DFT results

1. 3C-SiC (F-43m), Mg on C's site, charge +4, Mg relaxed off the site, like an interstitial beside a vacancy: HSE06 (partly with r²SCAN force constants) + T-matrix (remark: not checked against measurements; the defect's scattering is probably a little low; a charged defect's resonance can depend on the cell's size; from a small supercell, whose images affect the defect strongly) minimum resonant phonon-scattering frequency, sharp or broad, from the phase shifts δ(ω) 4.2 THz
2. wurtzite aluminium nitride, Mo<sub>Al</sub>, in the q = +3 charge state: r²SCAN + T-matrix (remark: not checked against measurements; the defect's scattering is probably a little low; a charged defect's resonance can depend on the cell's size) minimum resonant phonon-scattering frequency, sharp or broad, from the phase shifts δ(ω) 4.9 THz